Simulation summary

[transition-state theory on HSE06-D3(BJ)//r2SCAN+rVV10] amorphous HfO2 with 6.7 OH per nm², reaction O-H* + HfCl4 → O-HfCl3* + HCl at a full inhibitor layer of 1,3-dimethylimidazol-2-ylidene (bound by IMe + H* → C5H9N2*; 0.8 per nm²), 1.19 nm² cell, gas at 10 Pa (remark: not checked against measurements; from a constrained structure, not a true saddle; one patch of a glass that a learned potential made; the products lie above the transition state; with estimated vibrations): activation energy for reaction out of the adsorbed state from the Arrhenius equation at 250 °C = 1.45 eV, log10 of the forward rate constant from the adsorbed state (s⁻¹) at 250 °C = -0.8, lg of the reactive collision probability at the surface at 250 °C = 0.0